r2SCAN+rVV10 gives K3AuBi2 (#15) a closest Au–Bi contact distance of 2.74 Å and a closest K–Au contact distance of 3.29 Å.

r2SCAN+rVV10 gives CaHfSe3 (#194) a closest Hf–Se contact distance of 2.64 Å and a closest Ca–Se contact distance of 3.48 Å.

DFT-r2SCAN predicts that Zr2Ag2GeSiAs2 (#115) has a closest Ag–Ag contact distance of 2.66 Å, a closest Ge–Si contact distance of 2.66 Å and a closest Zr–As contact distance of 2.81 Å.

DFT-r2SCAN gives La4Ir3Ge (#25) a closest Ir–Ge contact distance of 2.60 Å and a closest La–Ir contact distance of 2.88 Å.